InGa2Sb2As [P3m1], at 6 GPa by r²SCAN → electron effective mass 0.06 electron masses
AuCdIn8 intermetallic [C222, orthorhombic] by SevenNet-l3i5 (machine-learned potential) → formation energy -0.07 eV per atom
ordered Hf0.25Ti0.75O2 [Cmmm, orthorhombic], +1.5% biaxial strain parallel to (010), zero out-of-plane strain by GGA-PBE → hole mass (harmonic mean over directions) 2.513 m_e, energy relative to the unstrained cell 9.052 meV/atom, mean in-plane stress, positive in tension 8.340 GPa
W3Ni2Al4 intermetallic [C222, orthorhombic] by GGA-PBEsol → volume 14.1 Å³ per atom